DFT results

## CaPd3O4 (Pm-3n), V(O)× defect, O-rich growth conditions
DFT-r2SCAN results
E_f: 3.36 eV

## Mg2Ni4C (Fd-3m), (100) slab, nonmagnetic calculation
DFT-r2SCAN results
remark: perhaps lowered by a distortion
surface energy γ: 0.69 J m⁻²

## BiIn15Te8Se16 (Cm)
HSEsol results
calculated band-gap energy (incl. SOC): 1.72 eV
theoretical density: 5.08 g/cc
energy relative to competing phases: 32 meV atom⁻¹

## MnNi2 (P4/mmm), (001) slab
DFT-r2SCAN results
surface energy γ: 2.46 J m⁻²